CuAuZn2 in I4/mmm | r2SCAN | colour CIELAB (L*) 83 | colour CIELAB (a*) 6 | colour CIELAB (b*) 4 | colour CIELAB (C*) 8